Calculated properties

Task: estimate the r²SCAN+rVV10 shifted to the HSE06 gap result for C₂₈H₂₄N₂O₂S in C2.
Answer: long-wavelength refractive index 1.79, electronic contribution to the dielectric constant 3.21, refractive index at a wavelength of 589 nm 1.84, birefringence in the long-wavelength limit 0.075, Δn at 589 nm 0.080 and Abbe value 24